With r2SCAN meta-GGA, we obtain for Rb$_2$LaNb$_2$O$_7$ in Cmcm a V$_{zz}$(Rb) of 2.56 ×10²¹ V/m², an asymmetry parameter of the electric field gradient at Rb of 0.22, an unsigned quadrupole coupling constant (QCC) of Rb of 8.25 MHz, a highest Rb NQR frequency of 4.16 MHz, a V$_{zz}$(La) of -7.14 ×10²¹ V/m² and an asymmetry parameter of the electric field gradient at La of 0.27.